When hexagonal Ta$_4$SbC$_2$As [P$\bar{6}$m2] is calculated with MACE-MPA-0 (machine-learned potential) (remark: without LO-TO splitting), the highest Γ-point phonon frequency is 559 1/cm. When orthorhombic TiNbGe [Ima2] is calculated with PBEsol, the room-temperature resistivity is 33 uOhm cm.